DFT results

| Formula | Symmetry | Functional | Remark | Top optical phonon [cm⁻¹] |
|---|---|---|---|---|
| VTaSe<sub>4</sub> | P2/c | PBEsol | without LO-TO splitting | 302 |
| MgZrCoRh | P-42m | MACE-MPA-0 (machine-learned potential) | without LO-TO splitting | 317 |